Computed values

Crystal; System; Method; Wiberg bond order (WBO) of the forming molybdenum–fluorine bond
TS1 for Mo–O cleavage by HF in the MoO3 cluster model MoO2(OH)-OMoO2OH in aqueous solution; "3 further explicit waters, etchant at 1 mol/L, a path on which the metal first binds the new group; at this point: Mo-F forms and H transfer"; ωB97M-V/SMD//B3LYP-D4; 0.06